WCrF6 in P312 was studied in r2SCAN with spin-orbit coupling in second variation, where its orbital contribution μ_L to the moment of the most magnetic atom in r²SCAN equals -0.015 Bohr magnetons.
Ca3FeRhO6 in R-3c was studied in r2SCAN with spin-orbit coupling in second variation, where its orbital contribution μ_L to the moment of the most magnetic atom in r²SCAN equals 0.015 Bohr magnetons.
murashkoite (FeP) was studied in r2SCAN with spin-orbit coupling in second variation, where its orbital contribution μ_L to the moment of the most magnetic atom in r²SCAN equals 0.017 Bohr magnetons.
IrCo in P4/mmm was studied in r2SCAN with spin-orbit coupling in second variation, where its orbital contribution μ_L to the moment of the most magnetic atom in r²SCAN equals 0.061 Bohr magnetons.
Y2Co3Ni in R-3m was studied in r2SCAN with spin-orbit coupling in second variation, where its orbital contribution μ_L to the moment of the most magnetic atom in r²SCAN equals 0.068 Bohr magnetons.
Within r2SCAN with spin-orbit coupling in second variation, RbMnReCl7 in P3m1 is found to have an orbital contribution μ_L to the moment of the most magnetic atom in r²SCAN of -0.001 Bohr magnetons.
Within r2SCAN with spin-orbit coupling in second variation, Ir2Co2Fe in P6_3/mmc is found to have an orbital contribution μ_L to the moment of the most magnetic atom in r²SCAN of 0.095 Bohr magnetons.
Within r2SCAN with spin-orbit coupling in second variation, LuMnGe in P4/nmm is found to have an orbital contribution μ_L to the moment of the most magnetic atom in r²SCAN of 0.001 Bohr magnetons.